Compound & Symmetry & Case & Theory & Remark & Result \\
\hline
bare Rh(111) & - & band of the C-C stretch of CH3 bonded to C (2 modes per cell) at the reacting site after the step ZnEt2 → ZnEt* + Et*, 1.0 nm² cell & r2SCAN+rVV10 & the product may have lower forms & avg. bond length (stretching bonds) 1.518 angstrom; Cartesian interatomic force constant along the bond 18.7 eV/Å² \\
sinoite (disilicon dinitride oxide) & - & P–P complex (PSi–PSi), charge -1, spin 1/2, about C1 symmetry, nucleus: Si with 1 O at 1.62 Å and 3 N at 1.71 to 1.74 Å, 2.63 Å from the atom with the most spin & r2SCAN on HSE06 geometries & this charge is never the stable one; the isotropic part lacks core polarization & ²⁹Si Fermi contact term -10.6 MHz; ²⁹Si anisotropic hyperfine parameter b (with A∥ = a + 2b) -1.34 MHz \\
diamond cubic silicon & Fd-3m, cubic & Bi–Ni complex (Bi_Si–Ni_i), net spin moment: 0 μB for charge +1, 1 μB for charge 0 & HSE & the pair isn't bound at some charges; such values missed their lab check & PL FWHM (0 K, electron capture, initial charge +1) 0.05 eV; free-to-bound emission linewidth at 0 K (hole capture in charge state 0) 0.06 eV \\
monoclinic hafnium oxide & - & Mg–Y complex (MgHf–YHf), charge 0, spin 1/2, about C1 symmetry, nucleus: Mg with 6 O at 1.98 to 2.30 Å, part of the defect, 2.3 Å from the atom with the most spin & PBEsol on HSE06 geometries & the isotropic part lacks core polarization & ²⁵Mg isotropic hyperfine coupling constant 0.35 MHz; axial component b of the ²⁵Mg hyperfine tensor (A∥ = A_iso + 2b) -0.24 MHz \\
amorphous phase of In-Ga-Zn-O with 1:3:6 cation stoichiometry & - & O atom (bonded to 4 Zn; 3.88 Å from the defect) at an O vacancy holding one H (charge -1; as H on metal; the missing O was bonded to 1 Ga and 2 Zn; nearest metals Ga at 1.8 Å, Zn at 1.9 Å, Zn at 2.5 Å, Ga at 2.9 Å and Zn at 3.4 Å) & r²SCAN & not checked against measurements; a learned potential made the glass; it may ionize in a larger cell; metals trap two of the electrons, and in HSE06 such forms are almost never as stable as charge +1; without the cell's charged background, about 0.2 eV higher per unit of positive charge; with the core hole its sign may differ & initial-state ΔBE(O 1s) vs. the O mean in the defect-free film -0.43 eV; initial-state ΔBE(O 1s) vs. the same atom without the defect -0.13 eV \\
Zn/Ta co-substituted rutile TiO2 (4 Zn and 8 Ta per 12 f.u., each replacing one Ti) & - & lowest-energy configuration found, zero stress, space group P42/mnm, axes of the ideal rutile cell with a ≤ b & PBEsol on r2SCAN+rVV10 geometries & not checked against measurements & average oxygen Born charge along a -2.81 e; average O Born charge Z* parallel to b -2.81 e; mean Born effective charge Z*cc of O -3.10 e \\
Al2O3 (amorphous, 7.2 surface OH per nm²) & - & N atom (bonded to 2 C and Zr) of intact adsorbed ZrCp(NMe2)3, coverage = 0.45/nm2 & r2SCAN on r2SCAN+rVV10 geometries & one small patch, and a learned potential made the glass; the surface is metastable, as it has a lower form; at best metastable, as a reacted form is lower; a bond of the surface opens & ground-state Bader charge of N -1.27 e; Bader charge on core-ionised N, counting the hole's positive charge -1.20 e; Bader electrons gained by the adsorbate upon core-hole creation (overestimates the charge transfer) 0.09 \\
nickel monoaluminide & Pm-3m, cubic & cleavage along a (110) plane doped with Al at Ni sites, Al at 2.16 per nm² = 1 per 4 primitive 2D cells, no net cell charge, cleavage between planes spaced 2.02 Å, both sides ending in Ni and Al & RPBE on rescaled r2SCAN geometries & not checked against measurements & W_sep(with Al) − W_sep(pure) per Al atom for rigid cleavage -0.77 eV; σ_max of the rigid traction–separation curve (estimated at the r²SCAN peak position) 21.5 GPa; peak traction change Δσ_max/σ_max,0 relative to the pure crystal (estimated at the r²SCAN peak opening) -5.8 % \\
(100) surface of β-ZrF4 with one ZrF4 unit added & - & reaction Zr(CH3CN)* + 4 F* → ZrF4(CH3CN)(g) at the added Zr atom (originally bonded to 6 F), surface unit cell of 1.54 nm² & ωB97M-V//r2SCAN+rVV10 & not checked against measurements & energy change on desorption of the etch product 2.70 eV \\
reaction SiH3N(CH3)2* → N(CH3)2* + SiH3* on Si-terminated IrSi(011) (axes b < a < c) precovered with 2.5 CH2CHCH2 per nm² & - & 1.57 nm² surface supercell & RPBE//rev-vdW-DF2 & the layer rearranges into a higher form than its reference, and a lower one may exist; the path may rise further; any barrier to entering the layer is left out; only an estimate, as no saddle converged & transition-state energy referenced to the vapor-phase reactant 1.65 eV \\
platinum & Fm-3m, cubic & isolated 1.13 nm thick (111) slab, slab of 5 atomic layers, ordered H adlayer (7.5 atoms/nm²) on the top surface, 300 K, transport along [10-1], projected onto atomic spheres & GGA-PBEsol & - & relative contribution of adsorbed hydrogen to the ballistic conductance 0.1 %; G_layer/G_total (ballistic, layer 1 from the top) 14.8 %; G_layer/G_total (ballistic, layer 2 from the top) 20.4 %; G_layer/G_total (ballistic, layer 3 from the top) 21.4 %; G_layer/G_total (ballistic, layer 4 from the top) 23.6 %; G_layer/G_total (ballistic, layer 5 from the top) 19.7 % \\
clean Si0.25Ge0.75(001)-2×1 & - & band of the antisymmetric Si-Cl stretch of Cl bonded to Si (one mode per cell) at the reacting site after the step SiH2Cl2(g) → SiHCl2* + H* (at the two atoms of one dimer (bare Si and bare Si)), 2.5 nm² cell & r2SCAN+rVV10 & not checked against measurements; the product may have lower forms & surface-normal component of the infrared intensity per cell 0.6 km/mol \\
bulk SnF4 crystal & I4/mmm & etch reaction SnF4(s) + 4 H2O(g) → Sn(OH)4(g) + 4 HF(g) & RPBE//r2SCAN+rVV10 & only r2SCAN+rVV10 has a lab check's verdict & ΔE_rxn per atom removed (overall reaction) 1.47 eV \\
SnO2 (P42/mnm) with I on 1.04% of the O sites (5.7×10²⁰ cm⁻³) & - & periodic array of neutral dopants, at the undoped r2SCAN lattice, site symmetry m, no spin-orbit coupling & LAK on r2SCAN geometries & not checked against measurements; another form is close in energy, and other methods may prefer it & Fermi energy EF above the conduction-band minimum (CBM) 0.847 eV \\
zircon (ZrSiO4) & - & interstitial Cl diffusion, path: the lowest for long-range travel along one line, charge +1 & HSE & a rival form or path lies close; not checked against measurements & pressure derivative of the migration barrier, dE_m/dP 3.7 Å³; rate of change of the diffusion barrier with equibiaxial tensile strain in the (001) plane -125 meV/%; minimum strain derivative of the migration barrier over orientations, uniaxial stress along [100] (tensile strain positive) -189 meV/%; largest (most positive) strain coefficient of the migration energy among orientations, under uniaxial tension along [100] 69 meV/% \\
amorphous phase of In-Ga-Zn-O with 1:1:4 cation stoichiometry & - & O atom (neighbours Zn at 1.97 Å (which has 4 O), Zn at 1.98 Å (5 O), In at 2.10 Å (6 O), In at 2.27 Å (5 O)), melt-quench model no. 6, without defects, 1 eV smearing, energy calibration from the experimental ZnO peak position & r2SCAN with a full core hole & not checked against measurements; a learned potential made the glass & O K-edge absorption cross section at the 1st of 2 peaks 0.68 Mb; O K-edge XAS intensity at the top of peak 2 of 2 (as a cross section) 1.12 Mb \\
overall reaction Ni(CO)4(g) + 4 N2O(g) → Ni(s) + 4 CO2(g) + 4 N2(g) & - & - & r2SCAN+rVV10//rev-vdW-DF2 & this method missed its lab check, putting depositions too far uphill & electronic contribution to the reaction energy -11.61 eV; free energy of reaction, ΔGr, at 200 °C and a partial pressure of 1 bar for each gas -13.42 eV; free energy of reaction, ΔGr, at 300 °C and a partial pressure of 1 bar for each gas -13.78 eV; free energy of reaction, ΔGr, at 400 °C and a partial pressure of 1 bar for each gas -14.13 eV \\
zinc-blende gallium arsenide & - & interstitial Cr atom (Cr_i), charge state +1, 5 unpaired electrons, free-carrier scattering neglected, defect concentration 1 × 10²⁰ cm⁻³ & r2SCAN + T-matrix and Boltzmann transport & this method missed its lab check on dopants that give free carriers; the defect's scattering is probably a little low; leaves out scattering by the defect's spin or reorientation & average phonon-defect scattering rate at 0.5 THz 0.032 ns⁻¹; average phonon-defect scattering rate at 1 THz 0.91 ns⁻¹; average phonon-defect scattering rate at 1.5 THz 18 ns⁻¹; average phonon-defect scattering rate at 2 THz 79 ns⁻¹; average phonon-defect scattering rate at 3 THz 35 ns⁻¹; average phonon-defect scattering rate at 4 THz 110 ns⁻¹ \\
a Ge dangling bond (backed by three O) near the interface of GeO2 on Ge(001) & - & 3.7 Å into the amorphous GeO2 from interface 2, total charge 0, reaction: Ge• + HF → Ge-F + H & r2SCAN+rVV10 & one path at one site in one model; not checked against measurements & forward activation energy 1.67 eV; barrier height for the reverse reaction 0.38 eV; EFS − EIS 1.29 eV \\
gas-phase reaction IrBr3 → IrBr2 + Br & - & - & CCSD(T)//PBE0-D3(BJ) & not checked against measurements; a ground state's spin is unsure; spin-orbit coupling is treated only roughly; the program warned about an electronic state & reaction enthalpy for bond cleavage at 298 K 196.1 kJ/mol \\
interstitial Hf in amorphous Pd80Si20 & - & largest interstitial voids as initial sites, relaxed, arithmetic mean over sites & r²SCAN & not checked against measurements; a learned potential made the glass; other atoms move most in some hops & insertion energy at the transition state of the easiest hop, with respect to bulk Hf -0.57 eV \\
Ru2Al3 & I4/mmm, tetragonal & - & optB86b-vdW on r2SCAN geometries & - & ΔHf -0.67 eV per atom \\
[Sc(C10H12N2O8)(H2O)]⁻ in aqueous solution & - & distorted pentagonal bipyramidal, singlet, ligand bound by 2 amine N and 4 carboxyl O; ligand, in any protonation state: ethylenediaminetetraacetate & B3LYP-D4/C-PCM with no outer waters & - & bond distance d(O–H) for the H with the most positive atomic charge 0.970 angstrom; zero point energy EZP 690.3 kJ/mol; CN(Sc) 7 \\
Ta4N5 & I4/m, tetragonal & K dopant on a Ta site (KTa), rich limits from the elemental reference phases or the onset of spontaneous vacancy formation, neglecting secondary compound phases & PBEsol on r2SCAN geometries & not checked against measurements & dissolution energy of K from bulk K (Ta-rich) 5.60 eV; dissolution energy of K from bulk K (N-rich) 2.77 eV \\
AlCl2I adsorbed on the Al/Cu-terminated (101) surface of θ-CuAl2 & - & - & detailed balance with unit sticking on r2SCAN+rVV10//rev-vdW-DF2 & the same calculation in rev-vdW-DF2 missed its lab check on binding energies & log₁₀ of the desorption rate coefficient in s⁻¹ at 200 °C -2.8; log₁₀ of the desorption rate coefficient in s⁻¹ at 300 °C 0.6; log₁₀ of the desorption rate coefficient in s⁻¹ at 400 °C 2.9 \\
vacuum-separated ZrO2 (011) slab containing 6 cation planes and constructed from the non-centrosymmetric orthorhombic structure (space group Pca2_1) & - & polar axis along c, clean surfaces & r2SCAN on r2SCAN+rVV10 geometries & not checked against measurements; includes the effect of the field from its faces' net charge; it may have no barrier to the lower form; only metastable & surface excess energy per unit area relative to the parent crystal, averaged over both sides 1.765 J/m^2; relative energy with the bulk monoclinic (P21/c) phase set to zero 744.6 meV per cation \\
vacant As site close to the coherent, pseudomorphic In0.5Ga0.5P/GaAs(001) interface & - & d = 2.1 Å from interface 1 into GaAs, NN: 4 Ga & TASK & one site in one model; a metastable level in HSE06; the same calculation in HSE06 missed its lab check & ε(+1/0) − E_VBM, GaAs 0.66 eV; ε(0/-1) − E_VBM, GaAs 0.66 eV \\
amorphous phase of In-Ga-Zn-O with 3:2:1 cation stoichiometry & - & Ga atom (bonded to 5 O at 1.82 to 2.06 Å), undefected host, quenched structure no. 4 & r2SCAN with semicore states & such values missed their lab check; a learned potential made the glass & nuclear quadrupole coupling constant C_Q of ⁷¹Ga -15.2 MHz \\
gaseous CH2FCHF & - & name: 1,2-difluoroethyl radical & binary-encounter-Bethe (BEB) theory on G0W0 levels//ωB97X-D3(BJ) & not checked against measurements & σ_ion (total, electron impact, 10 eV) 0.0230 Å²; σ_ion (total, electron impact, 12 eV) 0.130 Å²; σ_ion (total, electron impact, 15 eV) 0.404 Å²; σ_ion (total, electron impact, 20 eV) 1.41 Å²; σ_ion (total, electron impact, 30 eV) 3.60 Å²; σ_ion (total, electron impact, 50 eV) 5.90 Å² \\
polar orthorhombic (Pca21) Hf0.5Zr0.5O2 with Si on 3.12% of the cation sites and Ce on 3.12% of the cation sites & - & zero stress, single Hf15Zr15SiCeO64 SQS, homogeneous polarization switching via Pbcm, O ions crossing the cation planes & r2SCAN+rVV10 & - & volume per cation at the transition state 32.73 Å³; theoretical E_gap (at the transition state) 2.25 eV \\
cleavage by two HF of the Si–N bond of Si(OSiH3)2(NH2)–NHSiH3, a silicon oxynitride cluster, in aqueous medium & - & associative reaction path, 1 M etchant as a preformed complex, 3 added explicit waters & ωB97M-V/SMD//B3LYP-D4 & this method missed its lab check; in ωB97M-V/SMD it lies below a neighboring minimum, so is no barrier from that side & ΔG(TS3, Si–F formation) vs. separated reactants at 25 °C -20.5 kJ/mol; relative Gibbs energy of TS4 (Si-N bond breaking, 25 °C, separated reactants set to zero) -58.8 kJ/mol \\
ditantalum nitride & P-31m, trigonal & Ge impurity, rich limits from the elemental reference phases or the onset of spontaneous vacancy formation, neglecting secondary compound phases & PBEsol on r2SCAN geometries & not checked against measurements; a lower, disordered structure isn't counted; this route is in doubt & equilibrium interstitial diffusion activation energy Q in the Ta-rich limit, measured from its lowest-energy site 3.87 eV; equilibrium interstitial diffusion activation energy Q in the N-rich limit, measured from its lowest-energy site 5.37 eV \\